DFT results

aqueous equilibrium [Ru(H2O)6]³⁺ + P2O7⁴⁻ ⇌ [Ru(P2O7)(H2O)4]⁻ + 2 H2O, ligand, in any protonation state: pyrophosphate / ωB97M-V/C-PCM//B3LYP-D4 with no outer waters (remark: the same calculation in ωB97M-V/SMD missed its lab check) / log₁₀ K_bind (25 °C): 76.2
H⁻ + Sn(OH)3⁺ ion-pair channel of gas-phase SnH(OH)3 under electron impact / PBE0-D3(BJ)//ωB97X-D3(BJ) (remark: not checked against measurements) / thermochemical threshold Eth(0 K): 10.38 eV